[r²SCAN+rVV10] C36H28N2NiO2 (space group P-1): average N Bader charge = -1.27 e, average H Bader charge = 0.05 e, average Ni Bader charge = 1.04 e, average C Bader charge = 0.07 e, average O Bader charge = -1.17 e
[r²SCAN shifted to the HSE06 gap] Rb3Sc(PO4)2 (space group P-3m1): direct optical absorption onset E_onset at 1 μm⁻¹ = 6.43 eV, theoretical absorption edge offset above Eg = 0.22 eV, direct optical absorption onset E_onset at 10 μm⁻¹ = 6.68 eV, direct optical absorption coefficient α at λ = 589 nm = 0.00 per μm, ideal solar cell efficiency for a 0.5 μm thick absorber with direct absorption only = 0.0 %